Computed values

Calculations on the band of the antisymmetric Si-O stretch of O bonded to two Si (one mode per cell) at the reacting site after the step O-H* + Si(nPr)(OMe)3 → O-Si(nPr)(OMe)2* + MeOH on a-SiO2 (4.1 OH/nm²) (supercell cross-section 1.5 nm²) with r2SCAN+rVV10 (remark: such values missed their lab check in r2SCAN+rVV10; one small patch, and a learned potential made the glass; the product may have lower forms) yield a band position (harmonic approximation) of 1166 cm⁻¹ and a harmonic frequency of the deuterated isotopologue (D replacing H) of 1173 cm⁻¹.
Calculations on a Ga atom (bonded to 4 O; 3.86 Å from the defect) at an O vacancy holding one H (charge +1; as H on metal; the missing O was bonded to 1 Ga and 3 Zn; nearest metals Ga at 1.7 Å, Zn at 2.1 Å, Zn at 2.4 Å, Zn at 2.8 Å and Zn at 3.3 Å) in amorphous In-Ga-Zn-O (In:Ga:Zn = 1:3:6) with r2SCAN (remark: not checked against measurements; a learned potential made the glass; without the cell's charged background, about 0.2 eV higher per unit of positive charge; with the core hole its sign may differ) yield an initial-state Ga 1s core-level shift (CLS) from the mean Ga binding energy in the defect-free film of 0.05 eV and an initial-state gallium 1s core-electron binding energy minus that of the same atom without the defect of 0.09 eV.
Calculations on RuO4 adsorbed on a full inhibitor layer of pyridine (bound by pyridine → pyridine*; 2.5 per nm²), less one molecule per cell, on bare Ru(0001) (1.57 nm² cell, gas at 10 Pa) with transition-state theory on optB88-vdW//r2SCAN+rVV10 (remark: not checked against measurements; with estimated vibrations) yield a log10 of the equilibrium fractional coverage of the molecular (non-dissociated) precursor state at 250 °C, ignoring its reactions of 0.0.
Calculations on the reaction O-H* + AlMe2(OiPr) → O-AlMe(OiPr)* + CH4 (first ligand exchange) on hydroxylated β-Ga2O3(010) with 5.8 terminal and 5.8 bridging OH/nm² (periodic surface cell, 1.37 nm²) with RPBE//r2SCAN+rVV10 (remark: not checked against measurements) yield a reactant adsorption energy (negative if bound) of -0.46 eV, a reaction energy from separated reactants to separated products of -2.17 eV, an energy change from the separated reactants to the separated products, at the energetically preferred site found of -2.20 eV, an energy change from separated reactants to products still adsorbed on the surface of -2.02 eV and an E_des (product) of -0.15 eV.
With optB88-vdW//rev-vdW-DF2, we obtain for Ti(HI)NI(a) → TiNI(a) + HI(a), TiN(100), N/Ti termination (remark: this method puts whole depositions too far uphill) a Δ_rE for separately adsorbed species of 0.42 eV.
Calculations on an In atom (bonded to 5 O; 3.45 Å from the defect) at interstitial H (charge +1; as a hydroxyl; nearest metals In at 2.7 Å, In at 2.7 Å, In at 2.9 Å, Ga at 2.9 Å and In at 3.0 Å) in amorphous oxide of In and Ga in the atomic ratio 1:1 with r2SCAN (remark: not checked against measurements; a learned potential made the glass; without the cell's charged background, about 0.2 eV higher per unit of positive charge; with the core hole its sign may differ) yield an initial-state In 1s core-level shift (CLS) from the mean In binding energy in the defect-free film of 0.24 eV and an initial-state indium 1s core-electron binding energy minus that of the same atom without the defect of 0.01 eV.
Calculations on Ge on Zn's site in wurtzite ZnO in P63mc (with the pure elements as reservoirs) with rev-vdW-DF2 with HSE06 band edges (remark: not checked against measurements) yield a midgap formation energy of -1.12 eV and a thermodynamically stable charge state at E_F = E_VBM + E_g/2 of 2 e.
Calculations on a Fe interstitial (Fe(i)) in 4H-SiC (4H polytype, charge -1, spin 1/2, about C1 symmetry, nucleus: Si with 4 C at 1.78 to 1.90 Å, 3.8 Å from the atom with the most spin) with r2SCAN on HSE06 geometries (remark: the isotropic part lacks core polarization) yield a Fermi-contact hyperfine coupling a for silicon-29 of -25.2 MHz and an axial component b of the ²⁹Si hyperfine tensor (A∥ = a + 2b) of -1.87 MHz.
With r2SCAN, we obtain for an extra Al atom in amorphous Ru46W28N26 (relaxed from the largest voids, mean over sites) (remark: a learned potential made the glass) a Bader charge of Al at its equilibrium site of 2.14 e, a Bader atomic volume of Al in the relaxed resting position of 5.2 Å^3, an Al magnetic moment at the energy minimum of 0.0 μB and a shortest interatomic distance from Al after relaxation of 1.98 angstrom.
With r2SCAN with semicore states, we obtain for an O atom (bonded to 3 In and 1 Zn at 1.99 to 2.25 Å) in amorphous In-Ga-Zn-O (In:Ga:Zn = 3:1:2) (sample 5, generated by quenching, no defect introduced) (remark: such values missed their lab check; a learned potential made the glass) a C_Q (e²qQ/h) of ¹⁷O of 1.93 MHz.
Calculations on the reaction MoO2Cl2 → MoOCl2* + O* at a full inhibitor layer of 3-hexyne (bound by hexyne → C6H9* + ½ H2; 3.3 per nm²) on clean Mo(110) (1.54 nm² surface unit cell, gas-phase pressure of 10 Pa) with transition-state theory on optB88-vdW//r2SCAN+rVV10 (remark: not checked against measurements; from a constrained structure, not a true saddle; other bonds change too; the adsorbed precursor is ionized, so this holds only at about one per cell; the top may be a constrained point on the way into the layer; with estimated vibrations) yield a log10(net TOF / s⁻¹) at 250 °C, without competing reactions of -5.0, a log10(net TOF / s⁻¹) at 400 °C, without competing reactions of -4.0 and a log10(net TOF / s⁻¹) at 550 °C, without competing reactions of -3.4.
Calculations on the reaction 2 MoOCl4(g) + 7/4 Si2H6(g) → MoSi2(s) + MoO2Cl2(g) + 3/2 SiCl4(g) + 21/4 H2(g) with r2SCAN+rVV10//rev-vdW-DF2 (remark: this method missed its lab check, putting depositions too far uphill) yield a ΔE_el for the reaction of -5.99 eV, a Gibbs free energy of reaction at 200 °C and 1 bar partial pressure of each gas of -8.00 eV, a Gibbs free energy of reaction at 300 °C and 1 bar partial pressure of each gas of -8.37 eV and a Gibbs free energy of reaction at 400 °C and 1 bar partial pressure of each gas of -8.75 eV.
Calculations on decomposition of adsorbed CCC to adsorbed C2 and adsorbed atomic carbon on Ni/Si-terminated NiSi(111) with rev-vdW-DF2 (remark: a much lower path may exist) yield a d(C–C) at the saddle point for the bond being cleaved of 2.12 angstrom, a rigid-slab imaginary frequency at the first-order saddle point, given as a positive number of 367 cm⁻¹, a Q_ads^TS (Bader, net) of -3.46 e and a ZPE difference between transition state and initial state of -0.07 eV.
With harmonic transition-state theory on optB88-vdW//rev-vdW-DF2, we obtain for splitting of chemisorbed SiClF3 into adsorbed SiF3 and a chlorine adatom on Si-terminated CoSi2(111) (remark: the same calculation in rev-vdW-DF2 missed its lab check on barriers) a log10 k_f(200 °C) in s⁻¹ of 1.3, a log10 k_f(300 °C) in s⁻¹ of 3.2, a log10 k_f(400 °C) in s⁻¹ of 4.5, a log10 of the reverse reaction rate per site in s⁻¹ at unit coverages and 300 °C of -2.0 and a log10 γ at 300 °C, γ = reaction probability per gas-surface collision of -9.8.
With LC-ωPBE-D3(BJ)/SMD//B3LYP-D4, we obtain for aqueous silicon–hydrogen bond oxidation in the Si(SiH3)(OH)2–H cluster model of Si with peracetic acid as the oxidizing agent (3 additional explicit water molecules, 1 M etchant, single-step oxidation, alternative to the lowest pathway found) (remark: this method missed its lab check) a Δ‡G at 25 °C (greatest increase from the reactants or any preceding local minimum) of 146.1 kJ/mol.
With HSE06, we obtain for Si on In's site next to a vacancy of Ga in CuAu-I ordered InGaAs2 in P-4m2 (an ordered alloy, in its lowest form at each charge) (remark: it may have changed its form; not checked against measurements) an ε(0/-1) − E_VBM at ΔV/V = -1.5% (hydrostatic) of 0.099 eV and a CTL (0/-1) referenced to the valence band edge, -2% in-plane biaxial strain on (001) of 0.044 eV.
Calculations on an O atom (neighbours Zn at 1.88 Å (which has 2 O), Zn at 1.89 Å (4 O), In at 2.14 Å (5 O); 3.3 Å from the defect) at an O vacancy (charge 0; the missing O was bonded to 2 In, 1 Ga and 1 Zn; nearest metals Zn at 1.5 Å, Ga at 1.6 Å, In at 2.3 Å, In at 2.6 Å and Zn at 3.8 Å) in amorphous InGaZnO4 of low density (5.53 g/cm³) with HSE06 ΔSCF on r2SCAN geometries (remark: not checked against measurements; a learned potential made the glass) yield a ΔE_B(O 1s) with respect to the pristine-film O average of -0.45 eV.
Calculations on gaseous [V(NMe2)4]2 with PBE0-D3(BJ) (remark: a ground state's spin is unsure) yield a ΔE(BS singlet − triplet) of 0.0 kJ/mol.
With transition-state theory on optB88-vdW//r2SCAN+rVV10 (no better than guessing on published processes), we obtain for the initial uptake of tricarbonyl(trimethylenemethane)ruthenium after the inhibitor benzenethiol (100 Pa; a layer with a one-molecule gap in each cell wherever it stays) on bare Ru(0001) as against amorphous SiO2 with 4.1 × 10¹⁴ OH/cm² (gas-phase precursor at a pressure of 10 Pa) (remark: r2SCAN+rVV10 missed its lab check on sticking probabilities; first steps on ideal surfaces, not a film's selectivity; one patch of a glass that a learned potential made; the limits are for a further step that takes 1 s or no time; the reference surface relaxed to a lower form; the slab has a lower form; this approach missed its lab check on selectivity; uptake on Ru(0001) may be too high) a lower limit of log10 of the uptake-rate ratio Ru(0001)/SiO2 at 250 °C of 4.7, a lower limit of log10 of the uptake-rate ratio Ru(0001)/SiO2 at 350 °C of 4.8, a log10(uptake rate on Ru(0001) / uptake rate on SiO2) at 250 °C, upper limit of 6.9 and a log10(uptake rate on Ru(0001) / uptake rate on SiO2) at 350 °C, upper limit of 8.7.
Calculations on the reaction H* + H* → H2(g) (recombinative desorption) at neighbouring atoms of two dimers in one row (Ge-H and Ge-H) on otherwise clean Ge(001) 2×1 surface with one substitutional As atom dimerised with the first atom (periodic surface cell, 2.56 nm²) with r2SCAN+rVV10 (remark: not checked against measurements) yield a reaction energy to the separated products of 1.31 eV, a reaction energy to the adsorbed products, before desorption of 1.26 eV and an E_des (product) of 0.05 eV.
With r2SCAN, we obtain for layer-doped t-HfO2 (P42/nmc, Sr cation fraction 6.25%, adjacent cation planes parallel to the polar phase's ac plane filled in succession, charge compensated by vacancies on 3.12% of the O sublattice) (unstrained Hf30Sr2O62 supercell) (remark: the same calculation in r2SCAN+rVV10 missed its lab check; the tetragonal cell is distorted, and is tetragonal only on average) a tr(ε^S)/3 (static, relative) of 30.2, a lowest eigenvalue of the clamped static dielectric tensor of 24.8, a median principal value of the static relative permittivity tensor, constant strain of 26.9 and a largest principal static dielectric constant at fixed strain of 39.0.
Calculations on cyclo[CCCH2CHCCCHCH]* + * → cyclo[CCCHCHCCCHCH]* + H* on IrAl(110) (Al/Ir-terminated) with RPBE//rev-vdW-DF2 (remark: not checked against measurements) yield a Δ_rE for separately adsorbed species of -0.04 eV.
With r2SCAN, we obtain for a Zn atom (neighbours O at 1.92, 1.94, 1.96 and 2.12 Å; H at 1.73 Å; nearest metal In at 2.93 Å; 1.73 Å from the defect) at interstitial H (charge 0; as H on metal; nearest metals Zn at 1.7 Å, In at 2.5 Å, Ga at 2.6 Å, In at 2.7 Å and In at 2.7 Å) in amorphous In-Ga-Zn-O (In:Ga:Zn = 2:1:1) (remark: a learned potential made the glass; the isotropic part lacks core polarization; this form is never the stable one in HSE06) a ⁶⁷Zn isotropic hf coupling of -71.7 MHz, a smallest-magnitude principal value of the ⁶⁷Zn hyperfine tensor of -57.6 MHz, a principal ⁶⁷Zn hyperfine coupling constant of intermediate magnitude of -63.2 MHz and a largest-magnitude ⁶⁷Zn A-tensor principal component of -94.4 MHz.
Calculations on HNMe2 adsorbed on amorphous Al2O3 with 7.2 OH per nm² (molecularly adsorbed at 0.90 per nm²) with RPBE-D3//r2SCAN+rVV10 (remark: not checked against measurements; one small patch, and a learned potential made the glass; the surface is metastable, as it has a lower form) yield an E_ad (negative values indicate attraction to the surface) of -1.40 eV.
With ωB97M-V/SMD//B3LYP-D4, we obtain for the aqueous cleavage of the Si-O bond of Si(OSiH3)F2-OSiH3 (a cluster model of SiO2) by HF with HCl (3 further explicit waters, etchant at 1 mol/L, its parts already together, associative path) (remark: this method missed its lab check) a relative Gibbs energy of the post-reaction complex (25 °C, separated reactants as zero) of 29.6 kJ/mol.
Calculations on the H-F pair (H(i)–F(S)) in 2H-MoS2 (2H polytype, at the measured lattice, charge 0, Cs symmetry, atom: the defect's F, with 1 H, 2 Mo and 2 S as neighbours) with r2SCAN yield an on-site IFC along the stiffest principal axis (rest of the lattice fixed) of 8.78 eV/Å², an intermediate principal value of the onsite force-constant tensor Φ_ii (all other atoms clamped) of 7.97 eV/Å² and an on-site IFC (softest axis, other atoms fixed) of 6.89 eV/Å².
With PBEsol ΔSCF on r2SCAN+rVV10 geometries, we obtain for a C atom (in CO; bonded to O, and to Ni of the surface) of reacted CO2 (split into O (on Al and Ni) and CO (on Ni)) on bare (110) face of NiAl (θ = 1.08 nm⁻²) (remark: its lab check passed, but had no case like this; other products may be lower) a C 1s core-level binding energy relative to E_F (calibrated against one experimental peak) of 286.21 eV.
With HSE06 on r2SCAN geometries, we obtain for an In atom (bonded to 6 O; to 5 O without the defect; 3.36 Å from the defect) at an O vacancy holding two H (charge 0; as two H on metals; the missing O was bonded to 3 In and 1 Ga; nearest metals Ga at 1.9 Å, In at 2.3 Å, In at 2.3 Å, In at 2.4 Å and In at 3.5 Å) in amorphous In-Ga-Zn-O (In:Ga:Zn = 5:1:3) (remark: such values missed their lab check, which had only other elements; a learned potential made the glass; the sign means little, as η is near 1) a quadrupole coupling constant C_Q of ¹¹⁵In of 267 MHz.
Calculations on the removal of one surface atom as SiF(g) on Si(100)-(2×1):Cl (one Cl on each dimer atom) with 5.1 Cl per nm² replaced by F (1.18 nm^2 surface supercell) with HSE06//r2SCAN+rVV10 (remark: not checked against measurements; an upper bound) yield a removal energy at the easiest site found, with any ligands taken from the surface of 5.98 eV.
With r2SCAN + Boltzmann transport with a constant mean free path, we obtain for FeSi-type RhGe (relaxed using the r2SCAN functional) (remark: this method missed its lab check; the mean Hall coefficient's sign depends on the scattering that is assumed) an ordinary R_H at 295 K (low-field limit, negative if electron-like) of 20.4 ×10⁻¹⁰ m³/C.
With scalar-relativistic ωB97M-V, we obtain for an isolated pair of neutral Ga and Os atoms (lowest electronic state found, classical scattering by the repulsive part of the potential, by centre-of-mass energy) (remark: not checked against measurements) a σ_MT(E = 100 eV) of 4.53 Å², a σ_MT(E = 300 eV) of 2.90 Å², a σ_MT(E = 1000 eV) of 1.66 Å² and a σ_MT(E = 3000 eV) of 0.937 Å².
With TASK on r2SCAN geometries, we obtain for R3m InGaZnO4 with 25% of the Zn atoms replaced by Ta (3.1×10²¹ cm⁻³) (ordered uncharged dopants of point symmetry m, crystal with separate gallium and zinc layers, r2SCAN-optimized lattice of the undoped material, spin-orbit effects ignored) (remark: not checked against measurements; another form is close in energy, and other methods may prefer it; dopant states pin the Fermi level, so the carrier count is an estimate) a rigid-band E_F − E_CBM of the pure host at equal electron concentration of 2.359 eV and a density of states at the Fermi energy for a rigid-band model of the pristine host with equal electron density of 4.5e+21 per eV per cm³.